compound  space group  functional  min. optical phonon freq. at Γ (imag. as negative) [cm⁻¹]
Ti2CrCo intermetallic  Fm-3m, no. 225  DFT-PBEsol  234.2
Y5CuGa4 intermetallic  P4/mmm, no. 123  DFT-PBEsol  51.08